First-principles data

MgNbNiRu (space group F$\bar{4}$3m)
functional: PET-OMat-S (machine-learned potential)
volume: 15 Å³ per atom

SbScSe$_2$Te, neutral V$_{Te}$ (next to 3 Sb) in a sheet, supercell size: 30 atoms
functional: r2SCAN+rVV10
remark: doubtful
ionization energy: 5.0 eV